First-principles data

CuZr2, (001) slab, thickness ≈ 11 Å, Al substituted for the outermost Zr by DFT-PBEsol => density of states within about 0.2 eV of the Fermi energy 0.499 states/eV per atom
A15 Zr3Sn, neutral Zr_Sn center, 32-atom supercell, Zr-rich conditions by DFT-PBEsol => formation energy E_f -0.34 eV
SnSi2 [#156], (11-20) face, 8.3 Å film with H-terminated surfaces by r²SCAN+rVV10 => electron affinity χ 3.39 eV
rock salt CdO, (0 0 1) face, 11.8-Å-thick slab by hybrid DFT (HSE06) => electron affinity χ 4.71 eV
CaEu [#187], (11-20) face, 7.8-Å-thick slab by MACE-MPA-0 (machine-learned potential) => surface energy per unit area 0.43 J/m2
ZrCuSiAs [#129] by DFT (LDA) => density of states within about 0.4 eV of the Fermi energy 0.216 states/eV per atom
orthorhombic PtSi, (0 0 1) face, 8.9-Å-thick slab by DFT-PBEsol => average nearest-neighbour interatomic distance 2.399 Å, film thickness (nucleus to nucleus) 7.848 Å, smallest interatomic separation 2.373 Å
tetragonal ZrO2, (1 0 0) face, 9.0-Å-thick slab by DFT (r2SCAN) => calculated band gap 3.52 eV; vs observed: bulk ZrO2 (tetragonal, P42/nmc): band gap = 5.8 eV